DFT results

Compound & Space group & System & Method & Result \\
\hline
ZrCaN$_2$ & R-3m & neutral H interstitial, 28-atom supercell, referenced to the pure elements & r2SCAN meta-GGA & formation energy 0.8 eV \\
SnMgYb & P-62m & (10-10)-oriented surface, thickness t = 19.5 Å & HSEsol & calculated band gap 0.0 eV \\
ordered Mg$_{0.8}$Cd$_{0.2}$Te & R3m & (11-20)-oriented surface, thickness t = 9.1 Å & HSE06 hybrid DFT & electron affinity 3.2 eV \\
Bi$_2$Co$_2$TaSc & Pmn2$_1$ & (100)-oriented surface, thickness t = 4.3 Å & HSE06 hybrid DFT & calculated smallest direct gap 0.940 eV \\